Within MACE-MPA-0 (machine-learned potential), cubic O7P2Ti (Pa-3) is found to have an E_f of -2.7 eV per atom.